According to r²SCAN+D3(BJ)-ATM, MgLuNO [Pmma, #51] has a mean atomic volume of 13 Å3/atom.
At the DFT (r2SCAN) level, Bi2ScO4F [C2/m] shows a wavenumber of the lowest-lying optical phonon at the Brillouin zone centre (negative if imaginary) of 61.47 cm^-1, an average ε$_{∞}$ of 5.468 and a long-wavelength refractive index n$_{∞}$ averaged over polarisation directions of 2.338.
At the DFT (r2SCAN) level, hexagonal NaScCdH6 [P-6] (remark: without LO-TO splitting) shows a highest optical phonon frequency at Γ of 1380 cm^-1.
At the DFT-PBEsol level, ordered Ge$_{0.5}$Si$_{0.5}$S$_{2}$ [I-4, #82] (remark: doubtful: two programs disagree under PBEsol) shows a mean linear expansion coefficient α at room temperature of 12.17 10⁻⁶/K.
According to N12, Hf$_{6}$Ag$_{5}$Au [Cmm2, #35] has a density of states within about 0.4 eV of the Fermi energy of 0.505 states/eV per atom.
According to optB86b-vdW, SnGeBi$_{2}$Te$_{5}$ [R3m, #160] has a theoretical minimum direct band gap of 0.389 eV.
According to CAM-B3LYP, LaBiAl$_{2}$O$_{6}$ [I4mm, #107] has a theoretical bandgap energy of 7.2 eV.
At the hybrid DFT (HSE06) level, MgLu$_{3}$O [Pm-3m, #221] ((111) in-plane biaxial strain of +3%, no out-of-plane cell relaxation) shows a wavenumber of the lowest-lying optical phonon at the Brillouin zone centre (negative if imaginary) of 95.43 cm^-1.